Calculated properties

PBE+D3 gives BiS$_2$ (bismuth disulfide) (space group C2/m, #12) ((001)-plane biaxial strain: +2%, cell clamped out of plane) a strain energy of 7.186 meV/atom and an average of the two in-plane principal stresses (tension taken as positive) of 2.237 GPa. r2SCAN gives CdHgSSe (space group R3m, #160) (uniaxially strained by -1.5% along [0001]) a strain energy of 1.226 meV/atom and an applied uniaxial stress (σ > 0 for tension) of -0.898 GPa. LDA gives a freestanding sheet of TlGaS$_2$ (thallium thiogallate) (+1% in-plane biaxial strain) a strain energy of 1.413 meV/atom and an avg. in-plane σ$_{2D}$ (tension > 0) of 0.857 N/m. PET-OMat-S (machine-learned potential) gives RuNiAl2 (space group P4/mmm) (+1.2% uniaxial strain along [001]) a strain energy of 1.318 meV/atom and an applied uniaxial stress (σ > 0 for tension) of 2.622 GPa. MACE-MPA-0+D3(BJ) (machine-learned potential) predicts that Sr6PbSnO2 (space group P4/mmm) (+2% uniaxial strain along [100], other dimensions held) has a strain energy of 2.943 meV/atom and an applied uniaxial stress (σ > 0 for tension) of 1.715 GPa. SevenNet-l3i5 (machine-learned potential) predicts that a sheet of BiNbSe4 (+0.75% uniaxial strain in its plane, at right angles to a shortest lattice vector) has a strain energy of 0.289 meV/atom and a uniaxial stress (tension positive) of 0.276 N/m. PBEsol predicts that ordered Ba₀.₅Sr₀.₅HfO₃ (space group P4/mmm, no. 123) (+1.5% biaxial (110) strain at constant perpendicular cell length) has a strain energy of 7.441 meV/atom and an average of the two in-plane principal stresses (tension taken as positive) of 5.782 GPa. PBEsol gives wurtzite indium monoantimonide (space group P6$_3$mc, #186) (uniaxially strained by -0.75% along [1-100]) a strain energy of 0.281 meV/atom and an applied uniaxial stress (σ > 0 for tension) of -0.389 GPa. PBE+D3(BJ) predicts that In$_2$Ga$_6$Se$_5$S$_3$ (space group P3m1, #156) (under biaxial strain of -0.75% in the (0001) plane) has a strain energy of 1.141 meV/atom and an average of the two in-plane principal stresses (tension taken as positive) of -0.834 GPa. rev-vdW-DF2 gives Hf$_2$TiSe$_4$Te$_2$ (space group P3m1, #156) (under biaxial strain of +1.6% in the (0001) plane) a strain energy of 4.254 meV/atom and an average of the two in-plane principal stresses (tension taken as positive) of 1.728 GPa. CHGNet 0.3.0 (machine-learned potential) predicts that RuNi$_3$ (space group Pmmn, #59) (shear strain of +3.38% between the [001] and [100] directions) has a strain energy of 1.986 meV/atom and a τ$_{shear}$ of 1.693 GPa. EAM (force field) gives Ag (metallic silver) (space group R-3m, #166) (+3% [1-100] uniaxial strain, lateral dimensions fixed) a strain energy of 6.904 meV/atom and an applied uniaxial stress (σ > 0 for tension) of 4.123 GPa. PBE+D3(BJ) gives Zn$_3$S$_2$Se (space group P3m1, #156) (under biaxial strain of -3% in the (0001) plane) a strain energy of 15.69 meV/atom and an average of the two in-plane principal stresses (tension taken as positive) of -4.209 GPa. CHGNet 0.3.0 (machine-learned potential) predicts that Mg$_4$TiSnO$_8$ (space group F-43m, #216) (shear strain of +1.5% between the [110] and [001] directions) has a strain energy of 0.411 meV/atom and a τ$_{shear}$ of 0.797 GPa. GFN1-xTB (tight binding) predicts that a freestanding sheet of MoSSe (-2% in-plane biaxial strain) has a strain energy of 8.181 meV/atom and an avg. in-plane σ$_{2D}$ (tension > 0) of -2.142 N/m. MACE-MPA-0 (machine-learned potential) predicts that α-HGaO2 (space group Pnma) (+0.75% uniaxial strain along [010]) has a strain energy of 0.343 meV/atom and an applied uniaxial stress (σ > 0 for tension) of 1.709 GPa. PBEsol predicts that a freestanding sheet of Ti$_2$Sn$_2$S$_7$Se (uniaxial ε = +3.2% along the shortest lattice translation) (remark: doubtful) has a strain energy of 5.847 meV/atom. MACE-MPA-0 (machine-learned potential) predicts that Sn$_2$GeSi (space group Pmm2, #25) (uniaxially strained by +0.5% along [001]) has a strain energy of 0.083 meV/atom and an applied uniaxial stress (σ > 0 for tension) of 0.183 GPa. MACE-MPA-0+D3(BJ) (machine-learned potential) gives Sn$_2$GeSe$_6$ (space group P-31m, #162) (under biaxial strain of +1.2% in the (0001) plane) a strain energy of 2.415 meV/atom and an average of the two in-plane principal stresses (tension taken as positive) of 1.292 GPa. PBEsol predicts that Cs₂LiSbI₆ (space group Fm3̄m) (+1.5% biaxial (001) strain at constant perpendicular cell length) has a strain energy of 2.048 meV/atom and an average of the two in-plane principal stresses (tension taken as positive) of 0.505 GPa. MACE-MPA-0+D3(BJ) (machine-learned potential) gives LiCuAg6O4 (space group C2) (-2% biaxial strain in the (010) plane) (remark: doubtful) a strain energy of 3.259 meV/atom and an average of the two in-plane principal stresses (tension taken as positive) of -1.845 GPa. PET-OMat-S (machine-learned potential) predicts that MgZnSn$_4$O$_{10}$ (space group Amm2, #38) (under biaxial strain of -2% in the (001) plane) has a strain energy of 8.067 meV/atom and an average of the two in-plane principal stresses (tension taken as positive) of -5.033 GPa. PBE gives CuGaAsCl (space group Cc, #9) (uniaxially strained by -1.5% along [010]) a strain energy of 1.082 meV/atom and an applied uniaxial stress (σ > 0 for tension) of -0.917 GPa. CHGNet 0.3.0 (machine-learned potential) predicts that Ge$_3$Si$_5$ (space group P3m1, #156) (shear strain of +2.25% between the [1-100] and [0001] directions) has a strain energy of 0.368 meV/atom and a τ$_{shear}$ of 0.218 GPa. GFN1-xTB (tight binding) predicts that WMo$_3$Se$_8$ (space group P-6m2, #187) (+1% [1-100] uniaxial strain, lateral dimensions fixed) has a strain energy of 0.834 meV/atom and an applied uniaxial stress (σ > 0 for tension) of 1.344 GPa. GFN1-xTB (tight binding) gives In$_5$P$_4$Sb (space group R3m, #160) (under biaxial strain of -1% in the (0001) plane) a strain energy of 1.815 meV/atom and an average of the two in-plane principal stresses (tension taken as positive) of -1.026 GPa. PBE predicts that a sheet of WS2 (+1.2% biaxial strain in its plane) has a strain energy of 4.556 meV/atom and an avg. in-plane σ$_{2D}$ (tension > 0) of 2.023 N/m. PBEsol predicts that AgTlI$_2$ (space group I4/mcm, #140) (under biaxial strain of +0.5% in the (001) plane) has a strain energy of 0.163 meV/atom and an average of the two in-plane principal stresses (tension taken as positive) of 0.169 GPa. MACE-MPA-0 (machine-learned potential) predicts that Si$_4$CGe$_3$ (space group Amm2, #38) (uniaxially strained by -0.5% along [010]) has a strain energy of 0.156 meV/atom and an applied uniaxial stress (σ > 0 for tension) of -0.546 GPa. PBEsol predicts that SnGe$_4$SSe$_4$ (space group C2/m, #12) ((001)-plane biaxial strain: +1.5%, cell clamped out of plane) has a strain energy of 4.664 meV/atom and an average of the two in-plane principal stresses (tension taken as positive) of 2.305 GPa. PET-OMAD-S (machine-learned potential) predicts that TiTaRuCu (space group F-43m) (-1.6% biaxial strain in the (001) plane) has a strain energy of -1.120 meV/atom and an average of the two in-plane principal stresses (tension taken as positive) of 0.783 GPa. PET-MAD-S 1.6+D3(BJ) (machine-learned potential) gives BiSbSeTe$_2$ (space group C2/m, #12) (under biaxial strain of +3% in the (100) plane) a strain energy of 9.859 meV/atom and an average of the two in-plane principal stresses (tension taken as positive) of 1.512 GPa.